Computed values

Calculations on Ga on Hf's site near the interface of amorphous HfO2 on amorphous InGaZn4O7 (0.7 Å into the amorphous HfO2 from interface 1, at a site bonded to 5 O) with TASK (remark: one site in one model; the glass itself may hold the carrier; the same calculation in HSE06 missed its lab check) yield a Fermi level above the amorphous InGaZn4O7 VBM at which charge states +1 and -1 have equal formation energy of 0.10 eV.
Calculations on Zn-site Hf with added H close to the a-Al2O3/a-InGaZn4O7 interface (within non-crystalline InGaZn4O7, 2.3 Å from interface no. 1) with TASK (remark: one site in one model; the glass itself may hold the carrier; the same calculation in HSE06 missed its lab check) yield a Fermi level above the amorphous InGaZn4O7 VBM at which charge states +3 and +1 have equal formation energy of 1.70 eV.